beta-Ga2O3 [C2/m], Ge on Ga's site next to interstitial O, charge -1, on the Ga site with 4 O at 1.84 to 1.87 Å | r²SCAN (remark: such values missed their lab check) | initial-state chemical shift of the oxygen 1s binding energy for one atom 0.9 Å from the centre of the defect, referenced to the perfect lattice: -1.92 eV | initial-state chemical shift of the oxygen 1s binding energy for one atom 1.9 Å from the centre of the defect, referenced to the perfect lattice: -0.68 eV | initial-state O 1s BE shift vs. pristine bulk (one atom at 2.0 Å from the defect center, lower-valued of 2 distinct environments there): -0.42 eV | initial-state O 1s core-level shift (CLS, binding-energy scale) from pristine bulk for one atom in the shell 2.0 Å from the defect center, higher in value of the shell's 2 site classes: -0.12 eV | initial-state chemical shift of the oxygen 1s binding energy for one atom 2.8 Å from the centre of the defect, referenced to the perfect lattice: 0.01 eV | initial-state chemical shift of the oxygen 1s binding energy for one atom 2.9 Å from the centre of the defect, referenced to the perfect lattice: -1.15 eV